First-principles data

Formula, Case, Functional, Remark, "In 1s binding energy shift in the initial-state approximation, relative to the In mean in the pristine film [eV]", Initial-state In 1s core-level binding energy shift relative to the same atom in the defect-free structure [eV]
amorphous form of InGaZnO₄, "In atom (bonded to 5 O; 3.58 Å from the defect) at an O vacancy holding one H (charge -1; as H on metal; the missing O was bonded to 2 In and 1 Ga; nearest metals Ga at 2.1 Å, Ga at 2.3 Å, In at 2.6 Å, In at 2.8 Å and In at 3.5 Å)", r2SCAN meta-GGA, "not checked against measurements; a learned potential made the glass; it may ionize in a larger cell; metals trap two of the electrons, and in HSE06 such forms are almost never as stable as charge +1; without the cell's charged background, about 0.2 eV higher per unit of positive charge; with the core hole its sign may differ", 0.14, -0.06